Calculated properties

## alpha-NaH2N, +4.5% uniaxial strain along [001]
PBEsol results
static dielectric constant: 5.3

## cubic VCoSi (F-43m, cubic), -3% biaxial strain in the (001) plane, other dimensions held
PBEsol results
remark: doubtful
static dielectric constant: 40.0

## SrLaGaO4 (I4mm), +1% uniaxial strain along [110]
PBEsol results
static dielectric constant: 33.1
experimental value: unstrained SrLaGaO4 (I4/mmm): static permittivity = 22

## rock-salt rubidium bromide
PBE results
static dielectric constant: 5.7
experimental value: static permittivity = 5 (rock salt)

## La2O3 (P-3m1), on the lattice of Y2O3
PBEsol results
static dielectric constant: 15.8
experimental value: unstrained La2O3 (hexagonal, P-3m1): static permittivity = 30

## Ba2ZnMoO6 (Fm-3m)
PBEsol results
remark: doubtful
static dielectric constant: 35.7

## cubic SrHfMoO6 (F-43m, cubic)
PBE results
static dielectric constant: 532.0

## aluminum nitride (AlN), -1.5% biaxial strain in the (0001) plane
PBE results
static dielectric constant: 8.5
experimental value: unstrained AlN (P63mc): static permittivity = 8.8 (298 K)